formula  case  theory  remark  result
a parallel bilayer of WS2 sliding from AbA BcB to AbA CaC stacking  under a vertical pressure of 8 GPa, sites lettered from the bottom, anions in capitals  optB86b-vdW  not checked against measurements  lattice constant (fixed at the monolayer value) 3.168 Å; change in the electrostatic potential step (top vacuum minus bottom vacuum) 292.5 mV; 2D ferroelectric polarization (half the magnitude of the out-of-plane dipole change per area on switching) 1.295 pC/m; monolayer 2D elastic constant C11 151.2 N/m; monolayer 2D elastic constant C12 31.5 N/m
4-layer-thick WSe$_2$ nanosheet with an AbA BcB CaC AcA stacking pattern  stacking notation starts at the bottom, capitals mark anions  r2SCAN+rVV10  -  lattice constant (fixed at the monolayer value) 3.303 Å
3L-MoS$_2$ in the AbA/BcB/CaC configuration  stacking notation starts at the bottom, capitals mark anions  rev-vdW-DF2  not checked against measurements  lattice constant (fixed at the monolayer value) 3.163 Å; interlayer adhesion energy per interface 22.62 meV Å⁻²; potential step (top vacuum minus bottom vacuum) -126.3 mV; out-of-plane 2D polarisation (positive upwards) -1.118 pC/m
5-layer stack of BN in Ab Ca Ac Ba Ab stacking  stacking notation starts at the bottom, capitals mark anions  DFT-LDA  not checked against measurements  lattice constant (fixed at the monolayer value) 2.489 Å; potential step (top vacuum minus bottom vacuum) -301.7 mV; out-of-plane 2D polarisation (positive upwards) -2.671 pC/m